Simulation summary

Task: estimate the r2SCAN+rVV10 result for AgCdAlTe3 (space group Cm).
Answer: rms displacement of Al along the a axis at 298 K 0.123 angstrom, rms displacement of Al along the b axis at 298 K 0.124 angstrom, 298 K rms displacement ⟨u_c²⟩^(1/2) of aluminum atoms 0.123 angstrom, rms displacement of Te along the a axis at 298 K 0.129 angstrom, rms displacement of Te along the b axis at 298 K 0.136 angstrom and 298 K rms displacement ⟨u_c²⟩^(1/2) of tellurium atoms 0.127 angstrom

Task: estimate the r²SCAN result for La2RhPtZn4 (space group Amm2).
Answer: principal component of the electric field gradient at the platinum site 38.4 ×10²¹ V/m² and platinum electric field gradient (EFG) asymmetry parameter 0.47

Task: estimate the r²SCAN result for Cu5Au2Si (space group I4/mmm).
Answer: principal component of the electric field gradient at the gold site 3.05 ×10²¹ V/m², gold electric field gradient (EFG) asymmetry parameter 0.00, magnitude of the Au quadrupole coupling constant 40.3 MHz and highest zero-field quadrupole resonance frequency of the Au nuclei 20.1 MHz

Q: What does r2SCAN with HSE06 band edges give for Cr on Hf's site in Hf3O3N2 (space group Cmcm) (site 8f at 0 0.14 0.56, in the growth that favours it most)?
A: The defect formation energy E^f for a mid-gap Fermi level is 2.05 eV.

Q: What does r²SCAN give for LiAg2PbF8 (space group P1)?
A: The spontaneous magnetization is 0.072 T.

Task: estimate the r²SCAN result for a neutral titanium-site vacancy in Sc5TiN6 (space group C2/m) (Ti-rich) (remark: ends as Sc on Ti's site beside a vacancy of Sc).
Answer: formation energy 5.14 eV

Task: estimate the r2SCAN with HSE06 band edges result for an aluminum-on-lanthanum antisite in rhombohedral perovskite lanthanum aluminate (in the growth that favours it most).
Answer: E_f(q = +2, EF = E_VBM) 1.87 eV, E_f(q = 0, EF = E_VBM) 3.10 eV, E_f(q = -1, EF = E_VBM) 8.00 eV and E_f(q = -2, EF = E_VBM) 13.09 eV

Q: What does HSE06+SOC give for silver metagermanate (space group P212121)?
A: The equilibrium electron-hole pair density of the undoped crystal at 600 K is 3.3e+14 cm⁻³.

Q: What does r2SCAN+SOC give for W3MoSe4S4 (space group P3m1)?
A: The spin splitting of the valence band is 460 meV and the energy separation of the spin-split conduction bands is 21 meV.

Q: What does r²SCAN give for the 197Au Mössbauer spectrum of Mg5RhAu2In2 (space group P4/mbm)?
A: The gold quadrupole splitting Δ is 0.97 mm/s, the principal component of the electric field gradient at the gold site is 8.63 ×10²¹ V/m² and the gold electric field gradient (EFG) asymmetry parameter is 0.59.

Task: estimate the r2SCAN with HSE06 band edges result for La on Ba's site in BaSbO(BO3) (space group Pnma) (in the growth that favours it most).
Answer: E_f(q = +1, EF = E_VBM) -1.87 eV, E_f(q = 0, EF = E_VBM) 1.96 eV and E_f(q = -1, EF = E_VBM) 5.42 eV

Task: estimate the r2SCAN+rVV10 result for a Cu(110) contact to ML WSSe (Se side down).
Answer: vacuum level change (sheet-covered minus bare surface) 0.294 eV

Task: estimate the r²SCAN result for Ti2NbV (space group F-43m).
Answer: paramagnetic Curie temperature θp 1190 K

Q: What does r²SCAN give for ScCo4Al8 (space group I4/mmm)?
A: The Sc 3d orbital occupancy per atom is 2.0, the EF-referenced center of mass of the occupied Sc 3d partial DOS is -2.07 eV, the Co 3d orbital occupancy per atom is 8.0, the EF-referenced center of mass of the occupied Co 3d partial DOS is -2.00 eV, the Al 3p orbital occupancy per atom is 2.3 and the EF-referenced center of mass of the occupied Al 3p partial DOS is -4.01 eV.

Q: What does r²SCAN give for the 193Ir Mössbauer spectrum of Cr2Rh3Ir3 (space group P-6m2)?
A: The iridium quadrupole splitting Δ is -0.92 mm/s, the principal component of the electric field gradient at the iridium site is -5.98 ×10²¹ V/m² and the iridium electric field gradient (EFG) asymmetry parameter is 0.01.

Task: estimate the r²SCAN result for ScCoP (space group Pnma).
Answer: spin-wave stiffness constant D 429 meV Å² and micromagnetic exchange constant 3.7 pJ/m

Task: estimate the r2SCAN+SOC result for V4Mo3Fe (space group P4/mmm).
Answer: mL(Fe) with spins along the c direction 0.047 μB and local orbital moment on Fe for spin quantisation along the a axis 0.050 μB

Q: What does r2SCAN+SOC give for FeCuZn4 (space group Cmmm)?
A: The magnetocrystalline anisotropy energy is 0.20 meV per magnetic atom and the magnetic anisotropy field HK is 2.9 T.

Q: What does r2SCAN+SOC give for FeCo4Ge (space group C2/m)?
A: The magnetic anisotropy field HK is 0.13 T, the dimensionless magnetic hardness (κ) is 0.20 and the BH_max limit is 152 kJ/m³.

Q: What does r²SCAN give for the 193Ir Mössbauer spectrum of Cr2CoIr (space group I4/mmm)?
A: The iridium quadrupole splitting Δ is 1.03 mm/s, the principal component of the electric field gradient at the iridium site is 6.50 ×10²¹ V/m² and the iridium electric field gradient (EFG) asymmetry parameter is 0.39.

Q: What does r²SCAN give for BaAu2Sn2 (space group I4/mmm)?
A: The magnitude of the Au quadrupole coupling constant is 103 MHz and the highest zero-field quadrupole resonance frequency of the Au nuclei is 51.7 MHz.

Q: What does r2SCAN+U give for CuOsF6 (space group P-31c)?
A: The magnitude of the Os quadrupole coupling constant is 48.8 MHz and the highest zero-field quadrupole resonance frequency of the Os nuclei is 24.4 MHz.

Task: estimate the r²SCAN result for the 193Ir Mössbauer spectrum of CaCrIrO6 (space group P-31c).
Answer: iridium quadrupole splitting Δ 1.43 mm/s, principal component of the electric field gradient at the iridium site 8.36 ×10²¹ V/m² and iridium electric field gradient (EFG) asymmetry parameter 0.85

Task: estimate the r2SCAN+rVV10 result for Rb2CuAuI6 (space group C2/m).
Answer: principal component of the electric field gradient at the gold site 7.58 ×10²¹ V/m², gold electric field gradient (EFG) asymmetry parameter 0.08, magnitude of the Au quadrupole coupling constant 100 MHz and highest zero-field quadrupole resonance frequency of the Au nuclei 50.2 MHz